Calculated properties

When Mg on Al's site next to interstitial H in alpha-Al2O3 (R-3c) (charge -1, spin 1/2, about C3 symmetry, nucleus: Al with 6 O at 1.86 to 1.98 Å, 3.66 Å from the atom with the most spin, mean of 3 alike) is calculated with r2SCAN on HSE06 geometries (remark: this charge is never the stable one; the isotropic part lacks core polarization), the isotropic ²⁷Al hyperfine coupling a is 5.75 MHz and the axial ²⁷Al hyperfine coupling b (A∥ = a + 2b) is 0.70 MHz.

When the vacancy-H pair (V_N–H_i) in wurtzite aluminum nitride (P63mc) (charge -1, spin 1/2, about C1 symmetry, nucleus: Al with 1 H at 1.65 Å and 3 N at 1.94 to 1.96 Å, 3.08 Å from the atom with the most spin, mean of 2 alike) is calculated with PBEsol on HSE06 geometries (remark: the isotropic part lacks core polarization), the isotropic ²⁷Al hyperfine coupling a is 92.0 MHz and the axial ²⁷Al hyperfine coupling b (A∥ = a + 2b) is 8.37 MHz.